Simulation summary

ludwigite-type NiCoFeO2(BO3)
functional: r²SCAN+U
remark: the magnetic order is undecided
net magnetic moment μ: 0.33 Bohr magnetons per atom

tetragonal Ti4O4N (I4/m)
functional: DFT (r2SCAN)
net magnetic moment μ: 0.00 Bohr magnetons per atom

cubic SrO (I-43d)
functional: DFT (r2SCAN)
net magnetic moment μ: 0.00 Bohr magnetons per atom

triclinic BiNbSbSe6 (P-1)
functional: DFT (r2SCAN)
net magnetic moment μ: 0.00 Bohr magnetons per atom

tetragonal Ba2Sm2ZnMn2FeO10 (P-4m2)
functional: r²SCANh
remark: 4f moments left out
net magnetic moment μ: 0.00 Bohr magnetons per atom

Cu3InAlBi3 (P21/c)
functional: r²SCAN+rVV10
net magnetic moment μ: 0.00 Bohr magnetons per atom

orthorhombic Co6InN3 (Cmmm)
functional: DFT (r2SCAN)
remark: the magnetic order is undecided
net magnetic moment μ: 1.09 Bohr magnetons per atom

monoclinic Y2ScN3 (C2/m)
functional: DFT (r2SCAN)
net magnetic moment μ: 0.00 Bohr magnetons per atom